A surface Ni atom (bonded to 4 Si, and to C and Al of the adsorbate; 0.3 Å above the adsorbate-free surface's top heavy atom) beside intact adsorbed AlMe3 on clean NiSi(010) slab (Miller indices referred to the Pnma cell with b shortest) (coverage 0.89 per nm²) was studied in r²SCAN ΔSCF on r²SCAN+rVV10 geometries (remark: its lab check passed, but had no case like this; the thin slab distorts; the surface is metastable, as it has a lower form; its calibration, in a metal, may not carry over; at best metastable, as a reacted form is lower), where its core-level Ni 2p3/2 binding energy (from the Fermi level, calibrated to one measured line) equals 853.20 eV.
A surface Ni atom (bonded to 6 Al and 4 Ni, and to 2 C of the adsorbate; 0.1 Å above the adsorbate-free surface's top heavy atom) beside intact adsorbed C2H4 on clean NiAl(110) surface (coverage 1.08 per nm²) was studied in r²SCAN ΔSCF on r²SCAN+rVV10 geometries (remark: its lab check passed, but had no case like this), where its core-level Ni 2p3/2 binding energy (from the Fermi level, calibrated to one measured line) equals 853.15 eV, its core-level Ni 2p3/2 binding-energy shift (relative to the substrate's own line) equals 0.28 eV, its initial-state part of the Ni 2p3/2 shift (relative to the substrate's own line) equals 0.35 eV and its final-state (screening) part of the Ni 2p3/2 shift (relative to the substrate's own line) equals -0.07 eV.